Simulation summary

With HSE06, we obtain for scheelite-type SmAsO₄ a net spin moment of 0.83 Bohr magnetons per atom.
With PBEsol+U+SOC, we obtain for AmCl₂ in #14 a largest atomic spin magnetic moment of 6.822 Bohr magnetons and a maximum on-site orbital magnetic moment (absolute value) of 0.156 Bohr magnetons.
With HSEsol, we obtain for Co3Ni3Ge2Si2 in Cm a calculated band gap of 0.00 eV.
Calculations on SrCs₂F₄ in #139 with vdW-DF yield a me* of 0.48 m_e.
Calculations on Ga₂AuCoLa in #129 with WC (remark: doubtful: it includes the strain energy of another functional's geometry) yield an E_form of -0.50 eV per atom.
With MACE-MPA-0 (machine-learned potential), we obtain for PtZnY₂O₆ in #12 a lowest q = 0 optical phonon frequency ν_opt (minus sign if imaginary) of -62.93 cm-1.
Calculations on Nb2PtNi3 in Pmm2 with r2SCAN yield an E_form of -0.37 eV per atom.
Calculations on AuAg5Sn6 in P-3m1 with LDA yield a density of states within about 0.4 eV of the Fermi energy of 0.340 states/eV per atom.